Simulation summary

When CsVO3 (space group Pbcm, orthorhombic) is calculated with HSE06, the theoretical minimum direct band gap is 4.73 eV.